Simulation summary

r2SCAN gives Ga on Hf's site near the interface of amorphous HfO2 on amorphous In3GaZn2O8 (5.8 Å into the amorphous HfO2 from interface 2, at a site bonded to 6 O) (remark: one site in one model; shallow levels aren't counted) a stable charge with the Fermi level at the VBM of amorphous In3GaZn2O8 of 1 e and a stable charge with the Fermi level at the CBM of amorphous In3GaZn2O8 of -1 e.